We ran transition-state theory on RPBE//r2SCAN+rVV10 on the etch step Cl2(g) → Cl (held as an anion, near the surface but with no covalent bond to it) + Cl (on the site's own Si and its neighbour Ge), with the surface's Si-Ge parted (the first reaction of Cl2 near the Si-Ge back bond of (*Ge)2(*GeCl)SiCl; Ge in place of three of the site's Si neighbours) on Si(100)-(2×1):Cl with one Cl per dimer atom (A_cell = 1.18 nm²) (remark: r2SCAN+rVV10 missed its lab check on barriers; another bond may react more easily) and found that its log10 of the elementary-step rate per free surface site in s⁻¹ from the gas at p = 1 Torr and T = 25 °C is -18.9, its log10 of the elementary-step rate per free surface site in s⁻¹ from the gas at p = 1 Torr and T = 250 °C is -9.7 and its log10 of the elementary-step rate per free surface site in s⁻¹ from the gas at p = 1 Torr and T = 600 °C is -4.7.
When the ligand transfer F* + B(CH3)3 → CH3* + BF(CH3)2, which hands CH3 to a top Si atom (originally bonded to 3 O and 1 F) on amorphous SiO₂ film surface carrying 4.1 fluorine atoms per nm² (1.45 nm² slab cell) is calculated with transition-state theory on ωB97M-V//r2SCAN+rVV10 with a CCSD(T) cluster correction (remark: r2SCAN+rVV10 missed its lab check on barriers; one patch of a glass that a learned potential made; the surface is metastable, as it has a lower form), the log10 of the gas-surface reaction rate per open site in s⁻¹ at 1 Torr and 150 °C, gas phase as the initial state is -21.3, the log10 of the gas-surface reaction rate per open site in s⁻¹ at 1 Torr and 250 °C, gas phase as the initial state is -17.2, the log10 of the gas-surface reaction rate per open site in s⁻¹ at 1 Torr and 350 °C, gas phase as the initial state is -14.5, the common logarithm of the elementary-step rate constant in s⁻¹ at 150 °C, referenced to the adsorbed state is -14.6, the common logarithm of the elementary-step rate constant in s⁻¹ at 250 °C, referenced to the adsorbed state is -9.6 and the common logarithm of the elementary-step rate constant in s⁻¹ at 350 °C, referenced to the adsorbed state is -6.3.
We ran transition-state theory on RPBE//r2SCAN+rVV10 on the reaction P(SiH3)3(g) → P(SiH3)2* + SiH3* (dissociative adsorption) at the two atoms of one dimer (bare Ge and bare Ge) on otherwise H-terminated Ge(001)-(2×1) (in-plane supercell area 2.56 nm²) (remark: r2SCAN+rVV10 missed its lab check on barriers) and found that its common logarithm of the barrier-crossing frequency per free site, in s⁻¹, from the gas at 1 Torr and 300 °C is -3.7, its common logarithm of the barrier-crossing frequency per free site, in s⁻¹, from the gas at 1 Torr and 400 °C is -3.2 and its common logarithm of the barrier-crossing frequency per free site, in s⁻¹, from the gas at 1 Torr and 500 °C is -2.7.